When a neutral Se-on-Mo antisite in MoCu3Se4 (P-43m) (32-atom cell, from the pure elements) is calculated with vdW-DF3-opt1 (remark: doubtful: it includes the strain energy of another functional's geometry), the defect formation energy is 2.0 eV.